DFT results

Calculations on the Cr interstitial in zinc-blende GaSb (F-43m) (with the pure elements as reservoirs) with r2SCAN+rVV10 with HSE06 band edges (remark: an unsure finite-size correction; a lower state may be missing; not checked against measurements) yield a formation energy with Fermi level in mid gap of 1.61 eV and a most stable charge with Fermi level in mid gap of 1 e.
Calculations on the gas-phase ion-pair formation e⁻ + SiCl(OMe)2 → SiCl(OMe)⁻ + OCH3⁺ (rearranged) + e⁻ with PBE0-D3(BJ)//ωB97X-D3(BJ) (remark: not checked against measurements) yield a thermochemical threshold energy at 0 K of 9.63 eV.